1. amorphous In-Ga-Zn-O (In:Ga:Zn = 1:4:1), O atom (bonded to 1 In and 2 Ga at 1.80 to 2.31 Å), defect-free, quenched sample 6: r²SCAN (remark: such values missed their lab check; a learned potential made the glass; the sign means little, as η is near 1) electric quadrupole coupling constant C_Q of the O-17 nucleus -5.27 MHz, electric field gradient asymmetry parameter 1
2. amorphous Ga-Zn mixed oxide with a molar Ga-to-Zn ratio of 2:1, O atom (bonded to 3 Ga and 1 Zn at 1.85 to 2.29 Å), defect-free, quenched sample 3: r²SCAN (remark: such values missed their lab check; a learned potential made the glass) electric quadrupole coupling constant C_Q of the O-17 nucleus 2.29 MHz, electric field gradient asymmetry parameter 0.87
3. amorphous In-Ga-Zn oxide (In:Ga:Zn = 2:1:3), O atom (bonded to 2 In, 1 Ga and 1 Zn at 1.88 to 2.37 Å), defect-free, quenched sample 3: HSE06 on r2SCAN geometries (remark: such values missed their lab check; a learned potential made the glass) electric quadrupole coupling constant C_Q of the O-17 nucleus 1.48 MHz
4. Ga2O3 with an amorphous structure, O atom (bonded to 3 Ga; 3.53 Å from the defect) at interstitial H (charge +1; as a hydroxyl; nearest metals Ga at 2.4 Å, Ga at 2.7 Å, Ga at 3.1 Å, Ga at 3.3 Å and Ga at 3.3 Å): r²SCAN (remark: such values missed their lab check; a learned potential made the glass) electric quadrupole coupling constant C_Q of the O-17 nucleus 6.43 MHz, electric field gradient asymmetry parameter 0.25
5. amorphous In-Ga-Zn-O (In:Ga:Zn = 5:1:3), O atom (bonded to 1 In, 1 Ga and 2 Zn; 2.56 Å from the defect) at an O vacancy holding one H (charge -1; as H on metal; the missing O was bonded to 2 In and 2 Zn; nearest metals In at 1.6 Å, In at 2.0 Å, Zn at 2.1 Å, Zn at 3.2 Å and Zn at 3.5 Å): r²SCAN (remark: such values missed their lab check; a learned potential made the glass; metals trap two of the electrons, and in HSE06 such forms are almost never as stable as charge +1) electric quadrupole coupling constant C_Q of the O-17 nucleus 2.25 MHz, electric field gradient asymmetry parameter 0.81
6. amorphous In-Zn oxide (In:Zn = 5:1), O atom (bonded to 4 In; 3.53 Å from the defect) at interstitial H (charge +1; as a hydroxyl; nearest metals Zn at 2.4 Å, In at 2.7 Å, In at 2.8 Å, In at 3.0 Å and In at 3.5 Å): LAK on r2SCAN geometries (remark: such values missed their lab check; a learned potential made the glass) electric quadrupole coupling constant C_Q of the O-17 nucleus 3.02 MHz
7. amorphous In-Ga-Zn-O (In:Ga:Zn = 2:1:2), O atom (neighbours Ga at 1.83 Å (which has 4 O), Zn at 1.93 Å (5 O), In at 2.27 Å (6 O); H at 2.24 Å; 2.24 Å from the defect) at an O vacancy with one H 2.9 Å away (charge -1; as H on metal; the missing O was bonded to 2 Ga and 1 Zn; the metals nearest to the vacant site are In at 2.1 Å, In at 2.1 Å, Zn at 2.2 Å, Zn at 3.3 Å and Ga at 3.4 Å): HSE06 on r2SCAN geometries (remark: such values missed their lab check; a learned potential made the glass; it may ionize in a larger cell; metals trap two of the electrons, and in HSE06 such forms are almost never as stable as charge +1; includes a lasting rearrangement of the glass) electric quadrupole coupling constant C_Q of the O-17 nucleus 5.18 MHz, electric field gradient asymmetry parameter 0.13
8. amorphous In-Ga-Zn-O (In:Ga:Zn = 3:2:1), O atom (bonded to 1 In and 2 Ga; 2.92 Å from the defect) at an O vacancy (charge +2; the missing O was bonded to 1 In, 2 Ga and 1 Zn; nearest metals In at 2.3 Å, Ga at 2.3 Å, Ga at 2.4 Å, Zn at 2.9 Å and Ga at 3.0 Å): LAK on r2SCAN geometries (remark: such values missed their lab check; a learned potential made the glass; the sign means little, as η is near 1) electric quadrupole coupling constant C_Q of the O-17 nucleus -3.60 MHz
9. amorphous Ga-Zn mixed oxide with a molar Ga-to-Zn ratio of 1:1, O atom (bonded to 1 Ga and 2 Zn; 2.99 Å from the defect) at interstitial H (charge -1; as a hydroxyl; nearest metals Ga at 2.3 Å, Zn at 2.4 Å, Zn at 2.6 Å, Zn at 2.7 Å and Zn at 2.9 Å): r²SCAN (remark: such values missed their lab check; a learned potential made the glass; metals trap two of the electrons; the sign means little, as η is near 1) electric quadrupole coupling constant C_Q of the O-17 nucleus -4.18 MHz, electric field gradient asymmetry parameter 0.96
10. amorphous In-Ga-Zn-O (In:Ga:Zn = 10:1:1), O atom (bonded to 2 In and 1 Ga at 1.91 to 2.25 Å), defect-free, quenched sample 6: r²SCAN (remark: such values missed their lab check; a learned potential made the glass) electric quadrupole coupling constant C_Q of the O-17 nucleus 4.77 MHz, electric field gradient asymmetry parameter 0.51
11. amorphous In-Ga mixed oxide with a molar In-to-Ga ratio of 2:1, O atom (bonded to 3 In and 1 Ga; 3.64 Å from the defect) at an O vacancy (charge +2; the missing O was bonded to 4 In; nearest metals In at 2.2 Å, In at 2.3 Å, In at 2.3 Å, In at 2.5 Å and In at 3.6 Å): HSE06 on r2SCAN geometries (remark: such values missed their lab check; a learned potential made the glass) electric quadrupole coupling constant C_Q of the O-17 nucleus 1.68 MHz
12. amorphous In2O3, O atom (bonded to 4 In; 3.04 Å from the defect) at an O vacancy (charge +2; the missing O was bonded to 3 In; nearest metals In at 2.3 Å, In at 2.3 Å, In at 2.6 Å, In at 3.0 Å and In at 3.5 Å): r²SCAN (remark: such values missed their lab check; a learned potential made the glass; includes a lasting rearrangement of the glass) electric quadrupole coupling constant C_Q of the O-17 nucleus 2.22 MHz, electric field gradient asymmetry parameter 0.89
13. amorphous Ga-Zn mixed oxide with a molar Ga-to-Zn ratio of 1:5, O atom (bonded to 4 Zn at 1.92 to 2.03 Å), defect-free, quenched sample 6: r²SCAN (remark: such values missed their lab check; a learned potential made the glass) electric quadrupole coupling constant C_Q of the O-17 nucleus -0.97 MHz, electric field gradient asymmetry parameter 0.13
14. amorphous Ga-Zn mixed oxide with a molar Ga-to-Zn ratio of 5:1, O atom (bonded to 3 Ga; 3.47 Å from the defect) at interstitial H (charge -1; as a hydroxyl; nearest metals Ga at 2.3 Å, Ga at 2.5 Å, Ga at 2.6 Å, Zn at 2.7 Å and Ga at 2.9 Å): r²SCAN (remark: such values missed their lab check; a learned potential made the glass; metals trap two of the electrons) electric quadrupole coupling constant C_Q of the O-17 nucleus 5.15 MHz, electric field gradient asymmetry parameter 0.44
15. amorphous InGaZnO4 (cooled at 3 K/ps), O atom (bonded to 2 In and 2 Ga; to 2 In and 1 Ga without the defect; 3.20 Å from the defect) at an O vacancy (charge 0; the missing O was bonded to 2 In and 2 Zn; nearest metals In at 1.9 Å, In at 1.9 Å, Zn at 2.2 Å, Zn at 2.3 Å and Ga at 3.4 Å): r²SCAN (remark: such values missed their lab check; a learned potential made the glass; the sign means little, as η is near 1) electric quadrupole coupling constant C_Q of the O-17 nucleus -3.00 MHz, electric field gradient asymmetry parameter 0.94
16. amorphous In-Ga-Zn-O (In:Ga:Zn = 1:2:1), O atom (bonded to 3 Ga at 1.83 to 1.91 Å), defect-free, quenched sample 7: r²SCAN (remark: such values missed their lab check; a learned potential made the glass) electric quadrupole coupling constant C_Q of the O-17 nucleus 5.75 MHz, electric field gradient asymmetry parameter 0.20
17. amorphous In-Zn mixed oxide with a molar In-to-Zn ratio of 1:2, O atom (bonded to 1 In and 4 Zn at 2.01 to 2.29 Å), defect-free, quenched sample 6: r²SCAN (remark: such values missed their lab check; a learned potential made the glass) electric quadrupole coupling constant C_Q of the O-17 nucleus 1.44 MHz, electric field gradient asymmetry parameter 0.44
18. amorphous In-Ga mixed oxide with a molar In-to-Ga ratio of 1:5, O atom (neighbours Ga at 1.86 Å (which has 4 O), Ga at 1.92 Å (5 O), In at 2.12 Å (5 O); 3.59 Å from the defect) at an O vacancy (charge 0; the missing O was bonded to 1 In and 2 Ga; nearest metals Ga at 1.5 Å, In at 1.8 Å, Ga at 2.3 Å, Ga at 3.2 Å and Ga at 3.4 Å): HSE06 on r2SCAN geometries (remark: such values missed their lab check; a learned potential made the glass; the sign means little, as η is near 1) electric quadrupole coupling constant C_Q of the O-17 nucleus 2.99 MHz, electric field gradient asymmetry parameter 1
19. amorphous In-Zn mixed oxide with a molar In-to-Zn ratio of 2:1, O atom (bonded to 4 In at 2.11 to 2.27 Å), defect-free, quenched sample 6: HSE06 on r2SCAN geometries (remark: such values missed their lab check; a learned potential made the glass) electric quadrupole coupling constant C_Q of the O-17 nucleus 0.83 MHz
20. amorphous In-Ga mixed oxide with a molar In-to-Ga ratio of 1:1, O atom (bonded to 1 In and 2 Ga; 2.56 Å from the defect) at an O vacancy with one H 4.3 Å away (charge -1; as H on metal; the missing O was bonded to 1 In and 2 Ga; the metals nearest to the vacant site are Ga at 1.6 Å, Ga at 1.7 Å, In at 1.8 Å, Ga at 2.7 Å and Ga at 4.2 Å): LAK on r2SCAN geometries (remark: such values missed their lab check; a learned potential made the glass; metals trap two of the electrons, and in HSE06 such forms are almost never as stable as charge +1) electric quadrupole coupling constant C_Q of the O-17 nucleus 5.76 MHz
21. amorphous Ga-Zn oxide (Ga:Zn = 1:2), O atom (bonded to 1 Ga and 3 Zn; to 1 Ga and 2 Zn without the defect; 2.96 Å from the defect) at interstitial H (charge -1; as H on metal; nearest metals Zn at 1.6 Å, Zn at 1.7 Å, Zn at 2.9 Å, Zn at 3.1 Å and Ga at 3.2 Å): r²SCAN (remark: such values missed their lab check; a learned potential made the glass; usually not the lowest form at this charge) electric quadrupole coupling constant C_Q of the O-17 nucleus -3.87 MHz, electric field gradient asymmetry parameter 0.55
22. amorphous In-Ga-Zn oxide (In:Ga:Zn = 4:1:1), O atom (bonded to 3 In; 3.15 Å from the defect) at an O vacancy (charge +2; the missing O was bonded to 4 In; nearest metals In at 2.2 Å, In at 2.5 Å, In at 2.5 Å, In at 2.6 Å and In at 3.1 Å): r²SCAN (remark: such values missed their lab check; a learned potential made the glass) electric quadrupole coupling constant C_Q of the O-17 nucleus 4.21 MHz, electric field gradient asymmetry parameter 0.35
23. amorphous In-Ga mixed oxide with a molar In-to-Ga ratio of 3:1, O atom (bonded to 3 In; to 4 In without the defect; 2.14 Å from the defect) at interstitial H (charge -1; as a hydroxyl; nearest metals In at 2.5 Å, In at 2.5 Å, In at 2.8 Å, In at 3.0 Å and In at 3.3 Å): r²SCAN (remark: such values missed their lab check; a learned potential made the glass; it may ionize in a larger cell; metals trap two of the electrons, and in HSE06 such forms are almost never as stable as charge +1; includes a lasting rearrangement of the glass) electric quadrupole coupling constant C_Q of the O-17 nucleus 3.98 MHz, electric field gradient asymmetry parameter 0.70
24. amorphous In-Ga mixed oxide with a molar In-to-Ga ratio of 1:2, O atom (bonded to 1 In and 2 Ga at 1.82 to 2.19 Å), defect-free, quenched sample 4: HSE06 on r2SCAN geometries (remark: such values missed their lab check; a learned potential made the glass) electric quadrupole coupling constant C_Q of the O-17 nucleus 6.34 MHz
25. amorphous In-Ga-Zn oxide (In:Ga:Zn = 1:1:2), O atom (neighbours Ga at 1.83 Å (which has 4 O), Zn at 1.91 Å (4 O), In at 2.31 Å (6 O); 2.6 Å from the defect) at interstitial H (charge -1; as H on metal; nearest metals Zn at 1.6 Å, Zn at 1.9 Å, Ga at 2.5 Å, Zn at 2.6 Å and Ga at 3.0 Å): LAK on r2SCAN geometries (remark: such values missed their lab check; a learned potential made the glass; usually not the lowest form at this charge) electric quadrupole coupling constant C_Q of the O-17 nucleus -4.96 MHz, electric field gradient asymmetry parameter 0.76
26. amorphous In-Ga-Zn-O (In:Ga:Zn = 5:1:6), O atom (bonded to 2 In and 2 Ga; 3.95 Å from the defect) at an O vacancy (charge 0; the missing O was bonded to 2 In and 2 Zn; nearest metals In at 1.7 Å, Zn at 1.7 Å, In at 2.4 Å, Zn at 2.7 Å and Zn at 3.1 Å): r²SCAN (remark: such values missed their lab check; a learned potential made the glass) electric quadrupole coupling constant C_Q of the O-17 nucleus 3.23 MHz, electric field gradient asymmetry parameter 0.38
27. amorphous In-Ga-Zn-O (In:Ga:Zn = 1:3:2), O atom (bonded to 2 Ga and 1 Zn; 2.63 Å from the defect) at an O vacancy with one H 2.1 Å away (charge -1; as H on metal; the missing O was bonded to 1 In, 1 Ga and 1 Zn; the metals nearest to the vacant site are Zn at 1.5 Å, Ga at 1.6 Å, In at 2.4 Å, Ga at 3.1 Å and Zn at 3.3 Å): HSE06 on r2SCAN geometries (remark: such values missed their lab check; a learned potential made the glass; the structure isn't a minimum in HSE06; metals trap two of the electrons, and in HSE06 such forms are almost never as stable as charge +1) electric quadrupole coupling constant C_Q of the O-17 nucleus 4.22 MHz
28. amorphous In-Ga-Zn-O (In:Ga:Zn = 3:1:2), O atom (bonded to 1 In, 1 Ga and 1 Zn; to 1 In, 1 Ga and 2 Zn without the defect; 3.14 Å from the defect) at interstitial H (charge +1; as a hydroxyl; nearest metals Zn at 2.4 Å, Zn at 2.5 Å, Zn at 2.7 Å, Zn at 2.8 Å and Ga at 3.1 Å): r²SCAN (remark: such values missed their lab check; a learned potential made the glass) electric quadrupole coupling constant C_Q of the O-17 nucleus 5.09 MHz, electric field gradient asymmetry parameter 0.42
29. amorphous In-Ga-Zn-O (In:Ga:Zn = 1:3:6), O atom (bonded to 1 In and 3 Zn at 1.94 to 2.36 Å), defect-free, quenched sample 8: HSE06 on r2SCAN geometries (remark: such values missed their lab check; a learned potential made the glass) electric quadrupole coupling constant C_Q of the O-17 nucleus -2.84 MHz
30. amorphous In-Zn oxide (In:Zn = 1:3), O atom (bonded to 1 In and 3 Zn; 3.25 Å from the defect) (the lower in coupling of 2 such) at an O vacancy holding one H (charge +1; as H on metal; the missing O was bonded to 1 In and 3 Zn; nearest metals Zn at 2.0 Å, Zn at 2.1 Å, In at 2.4 Å, Zn at 2.8 Å and Zn at 3.4 Å): HSE06 on r2SCAN geometries (remark: such values missed their lab check; a learned potential made the glass) electric quadrupole coupling constant C_Q of the O-17 nucleus -2.20 MHz
31. amorphous In-Ga-Zn oxide (In:Ga:Zn = 1:1:4), O atom (bonded to 2 In and 2 Zn; 3.36 Å from the defect) at an O vacancy (charge +2; the missing O was bonded to 1 In and 2 Zn; nearest metals Zn at 1.9 Å, Zn at 2.2 Å, Zn at 2.6 Å, In at 3.0 Å and In at 3.4 Å): r²SCAN (remark: such values missed their lab check; a learned potential made the glass) electric quadrupole coupling constant C_Q of the O-17 nucleus -2.37 MHz, electric field gradient asymmetry parameter 0.79
32. amorphous In-Zn mixed oxide with a molar In-to-Zn ratio of 1:5, O atom (bonded to 1 In and 3 Zn; 2.81 Å from the defect) at an O vacancy (charge 0; the missing O was bonded to 2 In and 2 Zn; nearest metals In at 1.5 Å, Zn at 2.0 Å, In at 2.5 Å, Zn at 2.5 Å and Zn at 3.3 Å): HSE06 on r2SCAN geometries (remark: such values missed their lab check; a learned potential made the glass; includes a lasting rearrangement of the glass) electric quadrupole coupling constant C_Q of the O-17 nucleus 3.94 MHz